DFT results

Q: What does DD-PBE0 on HSE06 geometries give for an interstitial H atom complexed with an interstitial O atom in zinc blende SiGe (an ordered alloy, charge 0, spin 1/2, about Cs symmetry, nucleus: Si with 1 H at 1.52 Å, 1 O at 1.63 Å and 2 Ge at 2.35 Å, 3.13 Å from the atom with the most spin) (remark: this charge is never the stable one)?
A: The integrated spin magnetization in the atom's Voronoi volume is 0.041 electrons.

Task: estimate the ωB97M(2)//PBE0-D3(BJ) result for the gas-phase reaction Ni(mmp)2 → Ni(mmp) + mmp (mmp: 1-methoxy-2-methyl-2-propoxo) (remark: not checked against measurements).
Answer: ΔH_diss(298 K) of the bond 401.8 kJ mol⁻¹

Task: estimate the ωB97M-V/SMD//B3LYP-D4 result for aqueous Si(CH3)2(OSi(CH3)3)-OSi(CH3)3 (dash indicates the target bond, before onset of attack).
Answer: Wiberg bond index (WBI) for the Si-O bond to the departing group 0.74, intrinsic atomic orbital (IAO) charge on the Si center 1.71 e, IAO-derived partial atomic charge on the O being displaced -1.00 e, highest occupied MO energy -9.919 eV and lowest unoccupied MO energy (orbital may be spatially diffuse) 0.981 eV

Q: What does DFT (r2SCAN) give for an In atom (bonded to 5 O; 2.65 Å from the defect) at interstitial H (charge +1; as a hydroxyl; nearest metals In at 2.6 Å, In at 2.7 Å, In at 2.7 Å, Zn at 2.9 Å and Ga at 3.0 Å) in a-InGaZnO (In:Ga:Zn = 3:1:2) (remark: such values missed their lab check, which had only other elements; a learned potential made the glass; the structure isn't a minimum in HSE06)?
A: The C_Q(¹¹⁵In) is 184 MHz and the asymmetry parameter η of the electric field gradient tensor is 0.35.

Q: What does DD-PBE0 on HSE06 geometries give for Cl on C's site next to interstitial H in 4H-SiC [P63mc] (4H polytype, charge -1, spin 1/2, on the hexagonal site of C, about C1 symmetry, nucleus: Si with 4 C at 1.88 to 1.89 Å, 2.65 Å from the atom with the most spin) (remark: the isotropic part lacks core polarization)?
A: The isotropic hyperfine constant a(²⁹Si) is -32.1 MHz and the axial spin-dipolar term b of the ²⁹Si A-tensor (A∥ = a_iso + 2b) is -1.22 MHz.

Task: estimate the B3LYP-D4/C-PCM result for the second transition state in the aqueous cleavage of the Si-Si bond of Si(OH)3-SiH3 (a cluster model of silicon) by F⁻ (no further explicit waters, etchant at 1 mol/L, associative path; at this point: Si-Si breaks).
Answer: silicon–silicon separation along the bond to the leaving group 3.205 Å and imaginary frequency (absolute value) 104 cm^-1

Task: estimate the B2GP-PLYP-D3(BJ)//ωB97X-D3(BJ) result for the gas-phase dissociation Hf(OiPr)3 → Hf(OiPr)2 + OiPr (remark: not checked against measurements).
Answer: bond cleavage energy at 0 K 5.00 eV

Q: What does transition-state theory on rev-vdW-DF2//r2SCAN+rVV10 give for the reaction RuCp2 → Ru(C5H5)* + C5H5* (RuCp2 = bis(cyclopentadienyl)ruthenium) on a-TiO2 with a surface OH coverage of 4.1 per nm² (1.46 nm² supercell, gas pressure 10 Pa) (remark: this method missed its lab check on sticking probabilities; a higher saddle may lie on the way; one patch of a glass that a learned potential made; the saddle covers only part of the step; with estimated vibrations)?
A: The log10 of the first-order rate constant for reaction of the adsorbed species, in s⁻¹, at 250 °C is -11.5.

Q: What does PBE0-D3(BJ)//ωB97X-D3(BJ) give for the gas-phase dissociative electron attachment e⁻ + GeCl3(StBu) → GeCl3 + StBu⁻ (remark: not checked against measurements)?
A: The thermochemical threshold at 0 K is 1.10 eV.

Task: estimate the DFT (r2SCAN) result for Cl-for-Al substitution at the CSL interface of RuAl(110) and TiN(111) (N-terminated) (areal solute density 1/1.64 nm⁻², commensurate 13:21 surface cells, θ = 11.3°, ε(TiN) = 1.7%, -1.2%) (remark: not checked against measurements; an idealized interface, with no sites tried inside the TiN; the host has moments that may be an artifact; may not be fully relaxed).
Answer: segregation energy at the TiN fracture surface relative to substitutional solute in bulk RuAl (negative if favourable) -3.13 eV

Task: estimate the r2SCAN+rVV10 on rescaled rev-vdW-DF2 geometries result for one Ga atom filling a single Rh vacancy 0.2 Å beneath the Al/Rh-terminated (110) facet of RhAl (remark: the same calculation in rev-vdW-DF2 missed its lab check on pure metals).
Answer: substitutional incorporation energy (Ga source: gaseous GaH3 minus 3/2 H2, Rh sink: crystalline Rh) -0.49 eV and energy change on moving the impurity to this site from an equivalent site 4.3 Å below the surface -2.12 eV

Task: estimate the r2SCAN on r2SCAN+rVV10 geometries result for a surface Cu atom (bonded to H and 9 Cu; level with the adsorbate-free surface's top heavy atom; one of 4 alike) beside reacted GeH2 (split into Ge (on Cu) and 2 × H (on Cu)) on bare Cu(111) (coverage 1.14 per nm²) (remark: other products may be lower).
Answer: ground-state partial charge on Cu from Bader analysis 0.07 e and Bader charge of Cu with the core hole (hole charge included) 0.56 e